Calculated properties

r2SCAN+rVV10 predicts that BaS (100) with a Hf (0001) overlayer, lattice match 2 (remark: this method failed a lab check: work of separation) has a work of separation per unit area of 1.11 J m⁻².
r2SCAN+rVV10 predicts that Mo2N (001) with a Pd (100) overlayer has a work of separation per unit area of 3.80 J m⁻², a minimum interfacial distance of 2.26 Å and a CPD of 1.43 eV.
r2SCAN+rVV10 predicts that SnSe (100) (Pnma) with an InSb (110) overlayer, lattice match 2 has a work of separation per unit area of 0.271 J m⁻², a minimum interfacial distance of 3.11 Å and an interfacial dipole of -0.113 eV.
r2SCAN+rVV10 predicts that Mo (110) with a Mo2GaC (10-10) overlayer has a work of separation per unit area of 3.77 J m⁻², a minimum interfacial distance of 2.27 Å and a CPD of -0.409 eV.
r2SCAN+rVV10 gives CuGaS2 (110) with a KPrO2 (10-14) overlayer a work of separation per unit area of 0.791 J m⁻², a minimum interfacial distance of 1.83 Å and an interfacial dipole of -2.06 eV.
r2SCAN+rVV10 predicts that SeO2 (100) with a rhombohedral Al2O3 (11-23) overlayer has a work of separation per unit area of 0.552 J m⁻², a minimum interfacial distance of 1.88 Å and an interfacial dipole of 2.05 eV.
r2SCAN+rVV10 gives Cu2CdSiTe4 (001) with a ZnAl2Te4 (100) overlayer a work of separation per unit area of 0.290 J m⁻², a minimum interfacial distance of 2.60 Å and an interfacial dipole of -0.573 eV.
r2SCAN+rVV10 predicts that P21/c Bi2O3(10-1) on Fd-3m Si(100) has a work of separation per unit area of 1.40 J m⁻², a minimum interfacial distance of 1.64 Å and an interfacial dipole of -1.53 eV.
r2SCAN+rVV10 gives MgMoN2 (10-12) with a FeCo (110) overlayer (remark: this method failed a lab check: work of separation) a work of separation per unit area of 3.21 J m⁻².
r2SCAN+rVV10 predicts that Ag2BaSnS4 (100) with a cubic CdS (111)A overlayer has a work of separation per unit area of 0.521 J m⁻², a minimum interfacial distance of 2.10 Å and an interfacial dipole of -0.0739 eV.
r2SCAN+rVV10 predicts that cubic CdSe (110) with a Sr2SnS4 (100) overlayer has a work of separation per unit area of 0.715 J m⁻², a minimum interfacial distance of 2.62 Å and an interfacial dipole of -1.26 eV.
r2SCAN+rVV10 predicts that CoSi (100) with a TiC (100) overlayer has a work of separation per unit area of 3.57 J m⁻², a minimum interfacial distance of 1.94 Å and a CPD of 0.0429 eV.
r2SCAN+rVV10 gives SrTiO3 (110) with a PrCd (110) overlayer (remark: this method failed a lab check: work of separation) a work of separation per unit area of 2.19 J m⁻².
r2SCAN+rVV10 predicts that ZrIr3 (100) with an YGe3 (010) overlayer, lattice match 3 has a work of separation per unit area of 4.43 J m⁻², a minimum interfacial distance of 2.42 Å and a CPD of -0.487 eV.
r2SCAN+rVV10 predicts that trigonal Pr2O3 (0001) with an Ag (111) overlayer (remark: this method failed a lab check: work of separation) has a work of separation per unit area of 0.738 J m⁻².
r2SCAN+rVV10 gives RbTbSe2 (0001) with a HgIn (10-14) overlayer (remark: this method failed a lab check: work of separation) a work of separation per unit area of 0.697 J m⁻².